First-principles data

The band of the rock of NH2 bonded to Si (mixed with the wag of NH2 bonded to Hf and Si; the higher in wavenumber of 2 such; one mode per cell) at the reacting site after the step N-H* + HfCl4 → N-HfCl3* + HCl on a-Si3N4 surface (4.3 NH2 nm⁻², 4.3 NH nm⁻²) (1.2 nm² cell) was studied in rev-vdW-DF2 (remark: not checked against measurements; one small patch, and a learned potential made the glass; the product may have lower forms), where its out-of-plane IR intensity per cell equals 0.9 km/mol.
The (W_{Hf}–V_{O}) defect complex in ordered Hf0.5Zr0.5O2 (space group No. 7) (polar orthorhombic phase, Hf and Zr in alternate (001) planes, charge 0, spin 1, on the O site with 2 Hf and 2 Zr at a mean 2.19 Å, about C1 symmetry, nucleus: Zr with 7 O at 2.04 to 2.29 Å, 3.46 Å from the atom with the most spin) was studied in HSE06 (remark: not checked against measurements), where its ⁹¹Zr nuclear quadrupole coupling constant (NQCC) equals -20.7 MHz and its nuclear quadrupole coupling asymmetry η equals 0.89.
The point defect F_{As} in ordered AlSb0.125As0.875 (space group No. 216) (an ordered alloy, on the 24g site with 4 Al neighbours at a mean 2.47 Å) was studied in r²SCAN with HSE06 band edges, where its zero-phonon line energy E_ZPL for capture of an electron by the defect with charge +2 equals 0.86 eV, its E_rel (e⁻ capture at q = +2) equals 0.34 eV, its mean phonon energy Eph for capture of an electron by the +2 charge state equals 16 meV, its lower bound to the Huang-Rhys S factor for electron capture at a centre in charge state +2 equals 20.4, its classical NMP barrier (e⁻ capture, initial charge state +2) equals 0.21 eV and its free-to-bound emission linewidth at 300 K (electron capture in charge state +2) equals 0.32 eV.
Interstitial Zn (Zn_{i}) diffusion in niobium diboride (NbB2) (space group No. 191) was studied in RPBE on r²SCAN geometries (remark: not checked against measurements), where its Em (3D) equals 3.30 eV, its transition-state solution energy of Zn, highest saddle, vs. elemental bulk Zn equals 10.70 eV, its E_int − E_min, with E_int for the true interstitial and E_min for the lowest-energy form, on a host site equals 3.16 eV and its activation energy for migration as a true interstitial, with no stop on a host atom's site equals 0.14 eV.
IM2 in aqueous acid hydrolysis (H3O⁺) of the Si–N bond of the SiCN model cluster SiF3–N(CH3)SiH3 (3 further explicit waters, etchant at 1 mol/L, associative path; at this point: adduct) was studied in B3LYP-D4/C-PCM, where its Si–N(leaving group) distance equals 1.851 Å, its d(Si–O) of the new bond equals 1.698 Å and its ∠(new ligand–central atom–leaving group) equals 115 deg.
Within r²SCAN+rVV10, the band of the torsion of OH bonded to Si (the lower in wavenumber of 2 such; one mode per cell) at the reacting site after the step O-Ru(C5H5)(CO)2* + H2O → O-Ru(OH)(CO)2* + CpH (earlier: RuCpEt(CO)2 binds at O-H and loses Et as C2H6) on α-cristobalite SiO2(101) with 4.9 single silanols per nm² (1.6 nm² cell) (remark: such values missed their lab check in r2SCAN+rVV10; the product may have lower forms; less sure, as it couples to atoms that were held) is found to have a band position (harmonic approximation) of 558 cm-1 and a harmonic frequency of the deuterated isotopologue (D replacing H) of 407 cm-1.
Within CCSD(T)//ωB97X-D3(BJ), the TaCl4(NH3) + Cl⁺ + 2e⁻ channel in the electron ionization of gas-phase TaCl5(NH3) (remark: not checked against measurements) is found to have a thermochemical threshold Eth(0 K) of 16.65 eV.
Within r²SCAN+rVV10, the etch step (*Ge)2(*GeH)GeF + F2(g) → (*Ge)2GeF2 + *GeHF (F2 breaking the Ge-Ge dimer bond) on Ge(100)-(2×1), with one H on each dimer atom (1.28 nm² cell) (remark: not checked against measurements) is found to have a reaction energy from separated reactants to product of -6.67 eV.
Within HSE06, a silicon vacancy close to the Si(001)/HfO2 interface (0.3 Å into the Si from interface 2, the lower (001) face of Si against HfO2, at a site bonded to 2 O + 2 Si) (remark: one site in one model; includes a wider rearrangement of the stack; this method missed its lab check) is found to have a Fermi energy relative to the Si VBM at which charge states +2 and 0 are equally stable of 0.17 eV, a trap depth below the Si conduction band, +2/0 transition of 0.95 eV, a defect level (+2/0) above EV of a-HfO2 of 3.04 eV and a thermodynamic transition level (+2/0), energy below the conduction band minimum of amorphous HfO2 of 2.52 eV.
bilayer In2Te3 in the α-In2Se3 structure with oppositely polarized layers (tetrahedral sides inward, AcBbA BcCaB stacking) (sites lettered from the bottom, anions in capitals) was studied in HSE06 on r²SCAN+rVV10 geometries (remark: not checked against measurements; a layer's own planes slip at some shifts, so it may keep its form only by symmetry), where its valence band maximum at 0.29 of the way from Γ to M relative to the upper vacuum level equals -5.967 eV, its share of the VBM partial charge density in layer 1 from the bottom equals 2 %, its share of the VBM partial charge density in layer 2 from the bottom equals 98 %, its conduction band minimum at Γ relative to the top vacuum level equals -4.919 eV, its contribution of layer 1 from the bottom to the conduction band minimum equals 50 % and its contribution of layer 2 from the bottom to the conduction band minimum equals 50 %.
The reaction H2O(g) → OH* + H* (dissociative adsorption; OH goes to the Al atom and H to the Sb atom) at two bonded surface atoms (bare Al and bare Sb) on bare AlSb(110) surface (1.61 nm² cell) was studied in transition-state theory on HSE06-D3(BJ)//r²SCAN+rVV10 (remark: r2SCAN+rVV10 missed its lab check on barriers), where its lg(r/s⁻¹) per free surface site, gas → TS, 1 Torr, 400 °C equals 2.8, its lg(r/s⁻¹) per free surface site, gas → TS, 1 Torr, 550 °C equals 2.8, its lg(r/s⁻¹) per free surface site, gas → TS, 1 Torr, 700 °C equals 2.8, its log10 of the rate coefficient in s⁻¹ for crossing the barrier out of the adsorbed state at 400 °C equals 5.0, its log10 of the rate coefficient in s⁻¹ for crossing the barrier out of the adsorbed state at 550 °C equals 6.5 and its log10 of the rate coefficient in s⁻¹ for crossing the barrier out of the adsorbed state at 700 °C equals 7.6.
Within r²SCAN molecular dynamics, the recoil ejection of OH from the surface of hydroxylated anatase TiO2(001), with 4.7 terminal OH per nm² (kick along the outward normal to the group OH as a whole, which has 1 O-Ti bond to the surface and whose O lies 0.75 Å below the highest atom, 1.28 nm² cell at 0 K, one trajectory after a recoil of 5.724 eV) is found to have a normal translational energy of OH at t = 6.93 fs of 4.51 eV, a normal translational energy of OH at t = 15.15 fs of 2.82 eV, a normal translational energy of OH at t = 24.15 fs of 1.75 eV, a normal translational energy of OH at t = 37.65 fs of 0.97 eV and a normal translational energy of OH at t = 54.15 fs of 0.56 eV.
Within PBEsol (partly with r²SCAN force constants) + T-matrix and Boltzmann transport, the point defect As_{O} in IGZO (ZnInGaO4) (space group No. 160) (ordered model, (1 Ga + 3 Zn)-coordinated O site, neutral, 1 unpaired electron, 1e20 defects/cm³) (remark: the same calculation in r2SCAN missed its lab check; leaves out scattering by the defect's spin or reorientation; the real, disordered material conducts heat much less well) is found to have a mode-averaged phonon scattering rate at 0.5 THz due solely to defect-induced mass disorder of 0.0047 ns⁻¹, a mode-averaged phonon scattering rate at 1 THz due solely to defect-induced mass disorder of 0.082 ns⁻¹, a mode-averaged phonon scattering rate at 1.5 THz due solely to defect-induced mass disorder of 0.50 ns⁻¹, a mode-averaged phonon scattering rate at 2 THz due solely to defect-induced mass disorder of 2.3 ns⁻¹, a mode-averaged phonon scattering rate at 3 THz due solely to defect-induced mass disorder of 17 ns⁻¹ and a mode-averaged phonon scattering rate at 4 THz due solely to defect-induced mass disorder of 21 ns⁻¹.
Within B3LYP-D4/C-PCM, the second transition state in the aqueous cleavage of the Si-H bond of SiH2(SiH3)-H (a cluster model of silicon) by OH⁻ with N(CH3)4⁺ (3 further explicit waters, etchant at 1 mol/L, its parts already together, associative path; at this point: Si-H breaks and H transfer) is found to have a Si–H(leaving group) distance of 2.056 Å and an imaginary frequency magnitude of 919 cm-1.
Within PBEsol, an ordered substitutional alloy with Pd occupying 1/16 of the Mo sites in molybdenum (Mo) (space group No. 229) (neutral Mo15Pd cell of symmetry Pm-3m, in tension along [100], other stresses relaxed) is found to have a true stress at 1% tensile strain of 3.15 GPa, a true stress at 2.5% tensile strain of 7.49 GPa, a true stress at 5% tensile strain of 13.8 GPa, a true stress at 7.5% tensile strain of 18.6 GPa, a true stress at 10% tensile strain of 21.5 GPa and a true stress at 11.2% tensile strain of 22.0 GPa.
Within HSE06 ΔSCF on r²SCAN+rVV10 geometries, a C atom (in C9H24HfN3O3; bonded to 3 H and N; one of 3 alike) of the adsorbed product of the step O-Hf(NEtMe)3* + O3 → O-Hf(NEtMe)2(NMeCHMe-OOOH)* (earlier: Hf(NEtMe)4 binds at O-H and loses NEtMe as HNEtMe) on hydroxylated monoclinic HfO2(-111), with 2.3 terminal OH and 2.3 bridging OH per nm² (coverage 0.76 per nm²) (remark: not checked against measurements; the product may have lower forms) is found to have a core-level C 1s binding-energy shift relative to C bonded to 3 H and N in gaseous Hf(NEtMe)4, a mean over 4 such atoms of 0.03 eV.
Cd diffusing by the vacancy mechanism in tungsten silicide (WSi2) (space group No. 139) (on Si's site, paired with a vacancy of Si) was studied in r2SCAN (remark: not checked against measurements; may not be converged with the cell's size), where its solute–vacancy binding enthalpy at 0 K (positive when the pair is bound) equals -0.10 eV.
A Zn atom (bonded to 5 O; 3.65 Å from the defect) at interstitial H (charge -1; as H on metal; nearest metals In at 1.9 Å, In at 2.0 Å, Zn at 2.7 Å, In at 2.9 Å and In at 3.5 Å) in amorphous indium zinc oxide with an atomic In:Zn ratio of 5:1 was studied in HSE06 on r²SCAN geometries (remark: such values missed their lab check; a learned potential made the glass; usually not the lowest form at this charge; includes a lasting rearrangement of the glass; the sign means little, as η is near 1), where its nuclear quadrupole coupling constant C_Q of ⁶⁷Zn equals 23.7 MHz.
Within r2SCAN, an O atom (neighbours In at 2.09 Å (which has 5 O), In at 2.14 Å (6 O), In at 2.20 Å (6 O), In at 2.31 Å (6 O)) in amorphous In-Ga oxide (In:Ga = 3:1) (defect-free, quenched sample 8) (remark: not checked against measurements; a learned potential made the glass) is found to have an initial-state contribution to the O 1s binding energy shift from the average over O atoms in the defect-free film of 0.16 eV.
The (Be_{Ga}–V_{As}) defect complex in CuAu-I ordered In0.5Ga0.5As (In and Ga in alternate (001) planes (the real alloy is mostly random), charge 0, Cs symmetry) was studied in RPBE at r²SCAN's lattice, where its Be–As separation averaged over 3 neighbours of the defect's beryllium atom (64-site supercell, single-k-point sampling) equals 2.217 Å.
Within r²SCAN on HSE06 geometries, the (Zr_{Al}–Zr_{Al}) defect complex in corundum (aluminium oxide) (charge -1, spin 1/2, about Ci symmetry, nucleus: O with 3 Al at 1.82 to 2.11 Å and 1 Zr at 2.15 Å, 2.15 Å from the atom with the most spin, mean of 2 alike) (remark: in a test radical the isotropic part was over 25% off the all-electron value) is found to have an isotropic hyperfine parameter a for ¹⁷O of -6.64 MHz and an axial component of the ¹⁷O hyperfine tensor, (A∥ − A_iso)/2 of -4.04 MHz.
Within harmonic transition-state theory on r²SCAN+rVV10//rev-vdW-DF2, Ti(C6H6)2* splitting into Ti(C6H6)* and C6H6* on the (111) facet of C54-TiSi2, Si-terminated, with 5.5 I per nm² preadsorbed (1.82 nm² cell) (remark: the same calculation in rev-vdW-DF2 missed its lab check on clean surfaces' barriers; DFT didn't follow the whole path; may be too fast, as any rise to the separated fragments isn't counted) is found to have a log₁₀ of the forward rate constant kf (s⁻¹) at 200 °C of 10.1, a log₁₀ of the forward rate constant kf (s⁻¹) at 300 °C of 10.6, a log₁₀ of the forward rate constant kf (s⁻¹) at 400 °C of 11.0 and a log10 of the reactive sticking coefficient at 300 °C, neglecting site blocking by the layer of 0.0.
An O atom (bonded to 2 Ga and 1 Zn; 2.70 Å from the defect) at interstitial H (charge -1; as a hydroxyl; nearest metals Ga at 2.4 Å, Ga at 2.4 Å, In at 3.0 Å, In at 3.0 Å and Zn at 3.3 Å) in amorphous 3:1:1 indium-gallium-zinc oxide was studied in r2SCAN (remark: not checked against measurements; a learned potential made the glass; metals trap two of the electrons, and in HSE06 such forms are almost never as stable as charge +1; includes a lasting rearrangement of the glass; without the cell's charged background, about 0.2 eV higher per unit of positive charge; with the core hole its sign may differ), where its initial-state contribution to the O 1s binding energy shift from the average over O atoms in the defect-free film equals -0.07 eV and its initial-state ΔBE(O 1s) vs. the same atom without the defect equals -0.37 eV.
Ru dissolved in trimolybdenum silicide (Mo3Si) (space group No. 223) (rich limits set by the pure elements or spontaneous vacancies, ignoring other compounds) was studied in optB86b-vdW on r²SCAN geometries (remark: not checked against measurements), where its activation energy for interstitial diffusion at equilibrium under Mo-rich conditions, referenced to the most stable site equals 6.74 eV and its activation energy for interstitial diffusion at equilibrium under Si-rich conditions, referenced to the most stable site equals 7.09 eV.